compound; case; theory; distance from the Pd atom to its nearest neighbour, Se (charge -3) [Å]; displacement of the Pd atom from the lattice site (charge -3) [Å]
orthorhombic antimony triselenide; Pd on the Sb site, Wyckoff 4c, CN = 5 (Se), d_avg = 2.84 Å; HSE06 hybrid DFT; 2.42; 1.40